DFT results

DFT-r2SCAN gives FeNb4P (space group P4/mcc) a density of states N(E) averaged over approximately EF ± 0.4 eV of 0.883 states/eV per atom.
AM05 predicts that MnCuIn2 (space group P4/mmm) has a density of states N(E) averaged over approximately EF ± 0.4 eV of 0.451 states/eV per atom, a spin polarization near EF of -32.47 %, a max. atomic spin moment ms of 3.003 μ_B and a formation energy referenced to the P4/mmm phases of MnIn and CuIn of -34.91 meV atom⁻¹.
DFT (LDA) gives In_Sc (next to 3 As and 2 S) in Sc8As4S3 (space group C2/m) (12.5% In) a density of states N(E) averaged over approximately EF ± 0.4 eV of 0.389 states/eV per atom.
r2SCAN+SOC gives PtMg4Si2 (space group R-3m) a density of states N(E) averaged over approximately EF ± 0.4 eV of 0.334 states/eV per atom.
optB88-vdW gives Au_Pt in Pt4ThGe12 (space group Im-3) (1 in 8) a density of states N(E) averaged over approximately EF ± 0.4 eV of 0.423 states/eV per atom.
DFT-PBEsol gives neutral V_Nb (next to 1 Ge, 7 Mo and 6 Nb) in Mo5Nb6Ge (space group C2/m) (24-atom cell) a density of states N(E) averaged over approximately EF ± 0.4 eV of 0.765 states/eV per atom.
DFT-r2SCAN predicts that Ge_Ga (4-fold site) in Ga4FeSr (space group Pmma) (1 in 16) has a density of states N(E) averaged over approximately EF ± 0.4 eV of 0.396 states/eV per atom, a spin polarization near EF of -31.23 % and a max. atomic spin moment ms of 1.959 μ_B.
DFT-r2SCAN predicts that TiVB2 (space group Pm) has a density of states N(E) averaged over approximately EF ± 0.4 eV of 0.420 states/eV per atom and a formation energy referenced to the Cmcm phases of VB and TiB of 9.336 meV atom⁻¹.
DFT-PBEsol gives neutral Zn_Sc (next to 4 Al, 1 Pd and 3 Zn) in Al2ZnPdSc4 (space group R-3m) (32-atom cell) a density of states N(E) averaged over approximately EF ± 0.4 eV of 0.691 states/eV per atom.
DFT-r2SCAN predicts that neutral N_i in RhBa6Sb2 (space group P31m) (27-atom cell) has a density of states N(E) averaged over approximately EF ± 0.4 eV of 0.718 states/eV per atom.
HSEsol gives TaSe2 (space group R-3m) a density of states N(E) averaged over approximately EF ± 0.4 eV of 0.397 states/eV per atom.
DFT-HSE06 predicts that a neutral B-on-As antisite in B3NPAs (space group Cm) (24-atom cell) has a density of states N(E) averaged over approximately EF ± 0.4 eV of 0.076 states/eV per atom.
DFT-PBEsol predicts that neutral V_F (6-fold site) in ZnCs2F5 (space group P4/mmm) (32-atom cell) has a density of states N(E) averaged over approximately EF ± 0.4 eV of 0.504 states/eV per atom.
r2SCAN+rVV10 gives Bi_Hf in HfTe3 (space group P2_1/m) (1 in 8) a density of states N(E) averaged over approximately EF ± 0.4 eV of 0.322 states/eV per atom.
DFT-r2SCAN predicts that Zr_In in TiAl3-type InPd3 (space group I4/mmm) (1 in 8) has a density of states N(E) averaged over approximately EF ± 0.4 eV of 0.420 states/eV per atom.
vdW-DF-cx predicts that Cd_Co in Co3Si (space group P6_3/mmc) (1 in 18) has a density of states N(E) averaged over approximately EF ± 0.4 eV of 1.371 states/eV per atom.
MS0 gives Fe4ZnMnO8 (space group F-43m) (remark: doubtful: the average over energy may be far from the value at the Fermi level itself, and can even change the other way) a density of states N(E) averaged over approximately EF ± 0.4 eV of 0.312 states/eV per atom.
DFT-PBEsol gives Ga substituting for Pt in Fe3PtNi4 (space group I4/mmm) (1 in 4) a density of states N(E) averaged over approximately EF ± 0.4 eV of 0.847 states/eV per atom, a spin polarization near EF of -51.76 %, a total spin magnetic moment of the cell of 43.34 μ_B and a max. atomic spin moment ms of 2.784 μ_B.
AM05 predicts that neutral Si_Ba in trigonal BaSi2 (27-atom cell) has a density of states N(E) averaged over approximately EF ± 0.4 eV of 0.347 states/eV per atom.
DFT-PBEsol predicts that Ni_Zn in ZnPdLaGe2 (space group I-4m2) (1 in 5) has a density of states N(E) averaged over approximately EF ± 0.4 eV of 0.350 states/eV per atom.
DFT-r2SCAN gives NiIr9W2 (space group P4/mmm) a density of states N(E) averaged over approximately EF ± 0.4 eV of 0.694 states/eV per atom.
r2SCAN-L predicts that Ag_Ru in Ga5RuY (space group P4/mmm) (1 in 4) has a density of states N(E) averaged over approximately EF ± 0.4 eV of 0.331 states/eV per atom.
DFT-r2SCAN gives Pd_Ag (next to 4 Ag, 5 Co and 3 Cu) in Cu3Ag2Co2 (space group Cm) (1 in 10) a density of states N(E) averaged over approximately EF ± 0.4 eV of 0.540 states/eV per atom, a spin polarization near EF of -51.01 %, a total spin magnetic moment of the cell of 18.64 μ_B and a max. atomic spin moment ms of 1.997 μ_B.
DFT (LDA) gives Zn4Cu3La2Mg (space group P-4m2) a density of states N(E) averaged over approximately EF ± 0.4 eV of 0.724 states/eV per atom.